DFT results

compound	symmetry	case	method	electronic DOS in a window of about ±0.4 eV centered on the Fermi energy [states/eV per atom]
yttrium bismuth telluride Y5Bi4Te	I4/m, tetragonal	V_Bi^{×} center, 30-atom cell	r²SCAN	0.338